Calculations on the 8-formula-unit SrTiO3 perovskite supercell with 4 Ca substituted for Sr (one quasi-random cell, stress-free, space group Pmm2, pseudocubic axes a ≤ b ≤ c) with r2SCAN+rVV10 (remark: not checked against measurements; the perovskite cell's tilts and polarity may come from its cation order) yield a mean bond angle at the anions that join octahedra of 160.9 degrees.
Calculations on SrTiO3 perovskite (stress-free, space group R3c, pseudocubic axes a ≤ b ≤ c) with PBEsol (remark: not checked against measurements; its symmetry isn't settled) yield a mean bond angle at the anions that join octahedra of 170.4 degrees and a largest deviation of a cell angle from 90° of 0.1 degrees.